Task: estimate the PBE+D3(BJ) result for BiTaBr8 in P2/m.
Answer: ρ_calc 5.337 g/cm³, nearest-neighbor distance averaged over all atoms 2.585 Å, cell length a 6.211 Å, lattice parameter b 7.649 Å, cell length c 6.747 Å and interaxial angle β in the conventional cell 92.56 °

Task: estimate the DFT (PBE) result for Sr2TiRuO6 in P4/mcc.
Answer: ρ_calc 5.695 g/cm³, nearest-neighbor distance averaged over all atoms 2.106 Å, cell length a 5.610 Å and cell length c 7.786 Å

Q: What does DFT (PBEsol) give for In2Te5 in I4/m?
A: The ρ_calc is 6.202 g/cm³, the nearest-neighbor distance averaged over all atoms is 2.856 Å, the cell length a is 7.984 Å, the cell length c is 7.290 Å and the mean bond length between the In site and its 4 nearest neighbours is 2.829 Å.

Q: What does DFT (PBEsol) give for L21 ZnCo2Ge (remark: doubtful)?
A: The ρ_calc is 9.375 g/cm³, the nearest-neighbor distance averaged over all atoms is 2.451 Å, the cell length a is 5.660 Å and the mean bond length between the Zn site and its 8 nearest neighbours is 2.451 Å.
Measurements on ZnCo2Ge (Fm-3m) find a = 5.74 Å (MnCu2Al type).

Q: What does DFT (PBEsol) give for ScPb2PSe6 in Fm-3m?
A: The ρ_calc is 6.573 g/cm³, the nearest-neighbor distance averaged over all atoms is 2.634 Å, the cell length a is 9.914 Å and the mean bond length between the Se site and its 2 nearest neighbours is 2.478 Å.

Task: estimate the DFT (PBE) result for GaAlO3 in R3m.
Answer: ρ_calc 4.870 g/cm³, nearest-neighbor distance averaged over all atoms 1.906 Å, cell length a 3.103 Å, cell length c 17.75 Å and mean bond length between the Ga site and its 6 nearest neighbours 2.056 Å

Task: estimate the DFT (PBEsol) result for In2AlP3 in P-3m1.
Answer: ρ_calc 5.129 g/cm³, nearest-neighbor distance averaged over all atoms 2.636 Å, cell length a 3.774 Å, cell length c 18.35 Å and mean bond length between the P site and its 6 nearest neighbours 2.664 Å

Q: What does DFT (r2SCAN) give for InGaAlP3 in P63mc?
A: The ρ_calc is 3.808 g/cm³, the nearest-neighbor distance averaged over all atoms is 2.396 Å, the cell length a is 3.955 Å, the cell length c is 19.60 Å and the mean bond length between the P site and its 4 nearest neighbours is 2.433 Å.

Task: estimate the DFT (PBEsol) result for C15 MgZn2 in Fd-3m.
Answer: ρ_calc 5.392 g/cm³, nearest-neighbor distance averaged over all atoms 2.713 Å, cell length a 7.256 Å and mean bond length between the Mg site and its 16 nearest neighbours 3.042 Å
Experiment gives MgZn2 (η', distorted Ni2In (B8_2) type, P21/m) a density of 4.34 g/cm³ (density from lattice constants, precipitate in Al-Zn-Mg alloy, electron diffraction).

Q: What does PBE+D3(BJ) give for ZrSn3S7Se in P3m1?
A: The ρ_calc is 4.559 g/cm³, the nearest-neighbor distance averaged over all atoms is 2.586 Å, the cell length a is 3.673 Å, the cell length c is 23.41 Å and the mean bond length between the Zr site and its 6 nearest neighbours is 2.618 Å.

Task: estimate the DFT (r2SCAN) result for alpha-cristobalite-type CO2 in P41212 (at a pressure of 9 GPa).
Answer: ρ_calc 3.438 g/cm³, nearest-neighbor distance averaged over all atoms 1.363 Å and minimum nearest-neighbour distance for C 1.363 Å
As measured, CO2 (solid, Pa-3) at ambient pressure has a density of 1.56 g/cm³ (solid).

Task: estimate the DFT (PBEsol) result for Na3As in P63/mmc.
Answer: ρ_calc 2.424 g/cm³, nearest-neighbor distance averaged over all atoms 2.935 Å, cell length a 5.037 Å, cell length c 8.970 Å and mean bond length between the As site and its 11 nearest neighbours 3.122 Å
When it is measured, the density is 2.37 g/cm³ (Na3As type, X-ray density) and a = 5.088, c = 8.982 Å (Na3As type).

Task: estimate the DFT-LDA result for ZrSi3O8 in R3m.
Answer: ρ_calc 2.136 g/cm³, nearest-neighbor distance averaged over all atoms 1.634 Å, cell length a 5.414 Å, cell length c 27.88 Å and mean bond length between the Zr site and its 4 nearest neighbours 1.911 Å

Q: What does DFT (PBEsol) give for In3Ga2AlSb6 in P3m1 (P3m1 order with 12% unlike pairs)?
A: The ρ_calc is 5.423 g/cm³, the nearest-neighbor distance averaged over all atoms is 2.706 Å, the cell length a is 4.476 Å and the cell length c is 43.83 Å.

Q: What does DFT (PBEsol) give for MgCoO2 in P4/mmm?
A: The ρ_calc is 4.970 g/cm³, the nearest-neighbor distance averaged over all atoms is 1.964 Å, the cell length a is 3.688 Å, the cell length c is 2.830 Å and the mean bond length between the Co site and its 4 nearest neighbours is 1.844 Å.

Task: estimate the DFT (r2SCAN) result for V4CN3 in Pm-3m (-2.4% strain applied along the [001] axis).
Answer: ρ_calc 6.238 g/cm³, nearest-neighbor distance averaged over all atoms 2.008 Å, shortest V nearest-neighbour distance 2.008 Å, distance from vanadium to the furthest atom in its first coordination sphere 2.067 Å and avg. transverse strain εT 0.442 %

Q: What does PBE+D3(BJ) give for InN in P-6m2?
A: The ρ_calc is 6.756 g/cm³, the nearest-neighbor distance averaged over all atoms is 2.098 Å, the cell length a is 3.634 Å, the cell length c is 5.537 Å and the minimum nearest-neighbour distance for In is 2.098 Å.
In experiments on InN (wurtzite, P63mc), the density is 6.88 g/cm³ (300 K).

Q: What does DFT (PBE) give for TiWO4 in Cmmm?
A: The ρ_calc is 7.412 g/cm³, the nearest-neighbor distance averaged over all atoms is 1.989 Å, the cell length a is 6.676 Å, the lattice parameter b is 6.918 Å, the cell length c is 2.869 Å and the mean bond length between the Ti site and its 6 nearest neighbours is 1.996 Å.

Q: What does DFT (PBEsol) give for La2CoO4 in I4/mmm?
A: The ρ_calc is 7.407 g/cm³, the nearest-neighbor distance averaged over all atoms is 2.121 Å, the cell length a is 3.767 Å, the cell length c is 12.66 Å and the mean bond length between the Co site and its 4 nearest neighbours is 1.883 Å.

Task: estimate the DFT (PBE) result for TaSbSe5 in I4mm.
Answer: ρ_calc 3.524 g/cm³, nearest-neighbor distance averaged over all atoms 2.510 Å, cell length a 6.609 Å, cell length c 15.05 Å and mean bond length between the Se site and its 2 nearest neighbours 2.662 Å

Task: estimate the DFT (PBEsol) result for MgZnO2 in Ima2.
Answer: ρ_calc 4.273 g/cm³, nearest-neighbor distance averaged over all atoms 1.967 Å, cell length a 6.440 Å, lattice parameter b 6.420 Å and cell length c 9.149 Å

Task: estimate the DFT (r2SCAN) result for hawleyite (CdS).
Answer: ρ_calc 4.740 g/cm³, nearest-neighbor distance averaged over all atoms 2.543 Å, cell length a 5.872 Å and mean bond length between the S site and its 4 nearest neighbours 2.543 Å
Experimentally, it has a density of 4.83 g/cm³ (cubic, 298 K) and a = 5.83 Å (zincblende, 300 K).

Q: What does DFT (PBEsol) give for InScAl2O6 in P21/c?
A: The ρ_calc is 4.763 g/cm³, the nearest-neighbor distance averaged over all atoms is 1.844 Å, the cell length a is 5.128 Å, the lattice parameter b is 5.119 Å, the cell length c is 9.660 Å and the interaxial angle β in the conventional cell is 121.6 °.

Task: estimate the DFT (PBEsol) result for BaSrCl4 in P4/mmm.
Answer: ρ_calc 3.409 g/cm³, nearest-neighbor distance averaged over all atoms 3.042 Å, cell length a 5.006 Å, cell length c 7.129 Å and mean bond length between the Cl site and its 10 nearest neighbours 3.358 Å